Simulation summary

Within r2SCAN+rVV10 and r2SCAN, ZrIn2F6 [C2/m, #12] is found to have a wavenumber ν̃ of the most intense IR line of 464 cm^-1, an IR intensity of the most intense mode of 1060 km/mol, a total IR intensity of 3998 km/mol and a highest LO frequency of the IR-active modes of 583 cm^-1.
Within r2SCAN+rVV10 and r2SCAN, SnCdAg2S4 [Pc, #7] is found to have a wavenumber ν̃ of the most intense IR line of 348 cm^-1, an IR intensity of the most intense mode of 220 km/mol, a total IR intensity of 1861 km/mol and a highest LO frequency of the IR-active modes of 365 cm^-1.
Fe2GeS4 [Pnma] was studied in r2SCAN and HSE06, where its wavenumber ν̃ of the most intense IR line equals 371 cm^-1, its IR intensity of the most intense mode equals 300 km/mol, its total IR intensity equals 2110 km/mol and its highest LO frequency of the IR-active modes equals 430 cm^-1.
Within r²SCAN, Sn2MgF6 [P21/c, #14] is found to have a wavenumber ν̃ of the most intense IR line of 441 cm^-1, an IR intensity of the most intense mode of 533 km/mol, a total IR intensity of 2508 km/mol and a highest LO frequency of the IR-active modes of 532 cm^-1.